Simulation summary

nickel monoaluminide (110)/tin dioxide (100) stack | r2SCAN+rVV10 (remark: this method failed a lab check: work of separation) | work of separation W_sep: 2.16 J/m²
thallium(0001) contact on Te₂SO₇(110) | r2SCAN+rVV10 with HSE06 band edges (remark: this method failed a lab check: a barrier's change between two metals on one substrate) | electron injection barrier: 2.06 eV | hole injection barrier: 2.76 eV